First-principles data

We ran rev-vdW-DF2 on Ru(dmbd) adsorbed on Ru(0001) (dmbd: 2,3-dimethylbutadiene) and found that its d_min(Ru_ads-Ru_surf) is 2.35 angstrom, its longest intra-adsorbate Ru-C bond length is 2.23 angstrom and its r_max(C–C), adsorbate-internal bonds is 1.51 angstrom.